{"compound": "HgTeSe2", "space_group": "C2/m, #12", "method": "r2SCAN+D4", "theoretical energy gap [eV]": 0.6}
{"compound": "La4Pt2CuAg5", "space_group": "Fmm2", "method": "r2SCAN meta-GGA", "theoretical energy gap [eV]": 0.0}
{"compound": "ordered CdSe0.5Te0.5", "space_group": "P3m1, #156", "method": "GAM", "remark": "doubtful: the gap is so narrow that the bands may be crossed or inverted", "theoretical energy gap [eV]": 0.1}
{"compound": "SnAl2Rh2", "space_group": "P-3m1, #164", "system": "same cell size and shape as Rh2In2Sn", "method": "HSE06 hybrid DFT", "theoretical energy gap [eV]": 0.0}
{"compound": "ZnAg2SiSe4", "space_group": "Pmn21, #31", "method": "HSE06 hybrid DFT", "theoretical energy gap [eV]": 1.6}
{"compound": "Cs3Ag2Cl2Br3", "space_group": "I4/mmm", "method": "DFT-LDA", "theoretical energy gap [eV]": 2.0}
{"compound": "SnCa4N4", "space_group": "P-1, #2", "method": "HSE06 hybrid DFT", "theoretical energy gap [eV]": 2.2}
{"compound": "ZnNiPt2", "space_group": "Cmmm, #65", "method": "HSE06 hybrid DFT", "theoretical energy gap [eV]": 0.0}